DFT results

compound; system; method; remark; result
clean (0001) face of Al2O3 in the alpha phase; "surface Al atom (bonded to 3 O, and to O of the adsorbate; 0.3 Å above the adsorbate-free surface's top heavy atom) beside intact adsorbed acetic acid, coverage 0.73 per nm²"; r²SCAN+rVV10; at best metastable, as a reacted form is lower; "internuclear distance of the aluminum-oxygen bond 1.72 Å; distance from surface Al to the bonded O atom of the adsorbate 1.87 Å"
low-cristobalite SiO2 (101) facet terminated by single silanols at 4.9/nm²; "Al atom (in C4H9AlO; bonded to O and C, and to 2 O of the surface) of the adsorbed product of the step O-AlMe(OiPr)* + H → O-AlMe(OCMe2)* + H2 (earlier: AlMe2(OiPr) monomer binds at O-H and loses Me as CH4), coverage 0.61 per nm²"; r²SCAN+rVV10; the product may have lower forms; "internuclear distance of the aluminum-oxygen bond 1.75 Å; internuclear distance of the aluminum-carbon bond 1.94 Å; shortest Al–O_surf bond distance 1.73 Å; longest Al–O bond length to the surface 1.97 Å; vertical position with respect to the top non-H surface atom prior to adsorption 0.9 Å"